Calculated properties

formula  symmetry  theory  formation energy [eV per atom]
FeAg  Cmmm  DFT (PBEsol)  0.45
MgHgS2  R3m  DFT (PBEsol)  -0.79